Al1 Be1 Cu1 Hg1 Te4 in I-4, no. 82 by HSE06 -> calculated band-gap energy 1.8 eV
O12 Sc2 Sr3 Te2 in R-3, no. 148 by HSE06 -> calculated band-gap energy 4.8 eV
Al4 F30 In4 Ni1 Zn1 in P-1, no. 2 by HSE06 -> calculated band-gap energy 3.5 eV
Cu14In6Ga7IrO28 in P-3 by r2SCANh -> calculated band-gap energy 1.7 eV
tungstenite (tungsten disulphide) in P63/mmc, no. 194 by HSE06 -> calculated band-gap energy 1.6 eV [measured: band gap = 1.4 eV (2H, bulk, indirect)]
B1 Cu14 Hg6 In13 Mg1 S35 in P1, no. 1 by r2SCANh -> calculated band-gap energy 0.8 eV
Cs1 Ga1 Se2 in C2/c, no. 15, start: r²SCAN by GW (G0W0 from r2SCAN) -> calculated band-gap energy 4.3 eV
Hg1 La2 O2 in I4/mmm, no. 139 by HSE06 -> calculated band-gap energy 0.0 eV
F5 Na2 O1 Sb1 in Pmn21, no. 31 by HSE06 -> calculated band-gap energy 4.7 eV
As1 La2 O2 Sb1 Zn2 in P4mm, no. 99 by HSE06 -> calculated band-gap energy 0.9 eV
Ag18 F36 Gd1 Rh5 in C2/m, no. 12 by HSE06 -> calculated band-gap energy 2.8 eV
Ac5 Cs5 Nb4 O35 Ta6 in P4, no. 75 by HSE06 -> calculated band-gap energy 3.3 eV